Computed values

PET-OMat-S (machine-learned potential) run on monoclinic MgHgCd₂Te₄ in Cm finished: bulk modulus B = 33 GPa
PBEsol run on tetragonal CsInS₂ in I4̄m2 finished: bulk modulus B = 35 GPa
PBEsol run on monoclinic Y₂SiGeO₇ in P2₁/m finished: bulk modulus B = 105 GPa
GAM run on tetragonal Mg₂GeSiN₄ in I4̄ finished: bulk modulus B = 155 GPa
MACE-MPA-0 (machine-learned potential) run on TlSiP in R3m finished: bulk modulus B = 60 GPa
MACE-MPA-0 (machine-learned potential) run on Ta6As5P in P-62m finished: bulk modulus B = 219 GPa
PET-OMat-S (machine-learned potential) run on cubic V₆WGe in Pm3̄ finished: bulk modulus B = 190 GPa
PBEsol run on Sn3HgSeTe3 in Amm2 finished: bulk modulus B = 32 GPa
PBEsol run on hexagonal MgCu₂Zn₃ in P6/mmm finished: bulk modulus B = 99 GPa
PBEsol run on tetragonal Y₄SbS₃ in I4/mmm finished: bulk modulus B = 88 GPa
r2SCAN run on orthorhombic Al₆CuNi₅ in Immm finished: bulk modulus B = 141 GPa
GFN1-xTB (tight binding) run on tetragonal MoPt₈ in I4/mmm finished: bulk modulus B = 171 GPa
PBEsol run on tetragonal La₂ScZn in P4mm finished: bulk modulus B = 39 GPa
PBEsol run on trigonal HfZr₂TaN₄ in P3m1 finished: bulk modulus B = 289 GPa
MACE-MPA-0 (machine-learned potential) run on CaPd2GeSi in I4mm finished: bulk modulus B = 88 GPa
rVV10 run on monoclinic YHTeSe in Pm finished: bulk modulus B = 25 GPa